Calculated properties

When intermetallic MnCoFe$_5$Ni (P4/mmm, tetragonal) is calculated with MEAM (force field), the bulk modulus is 174 GPa.
We ran PBEsol on GaAl4P3As2 (R3m) and found that its bulk modulus is 80 GPa.
When titanium aluminum oxide (Ti$_3$AlO$_6$) (R3, rhombohedral) is calculated with MACE-MPA-0 (machine-learned potential), the bulk modulus is 207 GPa.
When LaB$_5$C (P4mm, tetragonal) is calculated with PET-MAD-S 1.6 (machine-learned potential), the bulk modulus is 173 GPa.